Computed values

Formula; Symmetry; Case; Theory; Remark; Result
α-cristobalite SiO2(101) surface with 4.9 single silanols/nm²; -; "etch step (*CH2)(*O)2SiF + H2O(g) → (*CH2)(*O)SiF(OH) + *OH (H2O breaking the Si-O back bond; CH2 in place of one of the site's O neighbours), 1.63 nm² surface cell"; rev-vdW-DF2//r2SCAN+rVV10; "r2SCAN+rVV10 missed its lab check on barriers; a higher saddle may lie on the way"; "reaction barrier measured from the adsorbed initial state 1.63 eV; TS energy relative to isolated reactants 1.01 eV; Ea,rev 1.04 eV"
an antiparallel bilayer of HfS2 in AbC AcB stacking; -; sites lettered from the bottom, anions in capitals; rev-vdW-DF2; "not checked against measurements; sensitive to the choice of valence shells"; vdW gap d_vdW (atomic plane to atomic plane) 3.020 angstrom
Sr-doped antipolar orthorhombic Pbca Hf0.5Zr0.5O2 with 9.38% Sr on the cation sites and 4.69% charge-compensating O vacancies on the O sites; -; zero stress, one Zr15Hf14Sr3O61 special quasirandom structure (SQS); r2SCAN; not checked against measurements; energy difference from the polar Pca2_1 phase, E − E(Pca2_1) -26.9 meV per formula unit
charge-compensated Mo-doped monoclinic ZrO2 (P21/c) with Mo on 6.25% of the metal sites and metal vacancies on 3.12% of the metal sites; -; zero stress, one Zr29Mo2O64 special quasirandom structure (SQS); HSE06 on r2SCAN+rVV10 geometries; not checked against measurements; "E_HOMO − E_HOMO(polar Pca2_1 phase), anion-aligned -0.09 eV; CBM relative to the polar Pca21 phase's CBM, anion-aligned -0.08 eV"
W(110) whose terrace holds 0.9 Cl atoms per nm²; -; etch step *WO + *Cl → WOCl(g) (the W is an adatom, and takes Cl from the terrace), 1.13 nm² surface cell; RPBE//r2SCAN+rVV10; "not checked against measurements; the open-shell product is less sure"; "reaction energy including product desorption 4.60 eV; desorption energy of the volatile product 3.63 eV; desorption energy of the gas-phase product from its most stable adsorbed configuration found 5.30 eV"
a-In–Ga–Zn–O with cation ratio In:Ga:Zn = 3:1:2; -; "O atom (bonded to 1 In and 3 Zn; 2.92 Å from the defect) at interstitial H (charge +1; as a hydroxyl; nearest metals Zn at 2.3 Å, Zn at 2.5 Å, Zn at 2.5 Å, In at 2.6 Å and In at 2.7 Å)"; r2SCAN; "such values missed their lab check; a learned potential made the glass"; "NQCC C_Q for ¹⁷O 2.22 MHz; electric-field-gradient (EFG) asymmetry η 0.11"
elementary step Hf(NH2)Cl* → HfCl* + NH2* on HfN(100) with mixed Hf/N termination; -; -; r2SCAN+rVV10//rev-vdW-DF2; "this method puts whole depositions too far uphill; the program warned about an electronic state"; ΔEr (each adsorbed species calculated separately) 1.36 eV
electron-induced loss of a singly charged fluorine cation from gas-phase GeF4(NH3) leaving neutral GeF3(NH3) and 2 free electrons; -; -; r2SCAN-D4//ωB97X-D3(BJ); not checked against measurements; thermochemical threshold Eth(0 K) 22.78 eV
trivalent silicon defect bonded to three Si atoms near the interface of HfO2/SiO2 on Si(001); -; 0.6 Å into the Si from interface 4, the lower (001) face of Si against SiO2, total charge 0, reaction: Si• + NH3 → Si-NH2 + H; HSE06; "one path at one site in one model; the bonds that change differ from those named; the released atom ends up bonded, not free; the products have a lower arrangement; not checked against measurements"; final-state energy on the reaction path, measured from the unreacted neutral dangling bond and isolated NH3 1.10 eV
NbN (niobium nitride); Fm-3m, #225; under [110] uniaxial tensile stress; r2SCAN; in r2SCAN the structure is unstable, or nearly so, even before it's strained; "lateral strain ε_lat parallel to [001] at 7.2% axial extension -0.9 %; lateral strain ε_lat parallel to [001] at 7.5% axial extension -0.9 %"
gaseous RuHCl2; -; name: dichlorohydridoruthenium; CCSD(T)//ωB97X-D3(BJ); not checked against measurements; "ionisation energy (vertical) 9.97 eV; adiabatic IP 9.71 eV; VEA 2.38 eV; EA (adiabatic) 2.53 eV; anion vertical electron detachment energy (VEDE) 2.69 eV"
elementary step Al(N(CH3)2)3* + Ti(CH3)Cl3* → Al(N(CH3)2)3Cl* + Ti(CH3)Cl2* on γ-TiAl(110) with Al termination; -; -; harmonic transition-state theory on RPBE//rev-vdW-DF2; may include the slab's own magnetism; log10 of the reverse rate constant in s⁻¹ at 300 °C, per site at unit coverages 6.6